DFT results

| formula | symmetry | system | method | remark | ⁸⁹Y Fermi contact coupling a_iso [MHz] | axial component b of the ⁸⁹Y hyperfine tensor (where A∥ = a + 2b) [MHz] |
|---|---|---|---|---|---|---|
| cubic yttrium oxide | Ia3̄ | complex of nitrogen substituting for oxygen and fluorine substituting for oxygen, charge -1, spin 1/2, about C1 symmetry, nucleus: Y with 6 O at 2.24 to 2.38 Å, 3.82 Å from the atom with the most spin | PBEsol on HSE06 geometries | hardly checked against measurements for such a metal; this charge is never the stable one; the orbital term is left out, and may be large; the isotropic part lacks core polarization | -26.4 | -2.53 |